Computed values

DFT-r2SCAN predicts that H2LaNa3O2 (space group R-3m) has a formation energy from the elements of -1.6 eV atom⁻¹.

rev-vdW-DF2 gives Au2O6PdTi (space group C2/m) a formation energy from the elements of -1.1 eV atom⁻¹.

DFT-r2SCAN gives SiTeTh (space group Pmma) (spin polarization neglected) a formation energy from the elements of -1.0 eV atom⁻¹.

DFT-r2SCAN predicts that Na2PtH6 (space group P63mc) has a formation energy from the elements of -0.4 eV atom⁻¹.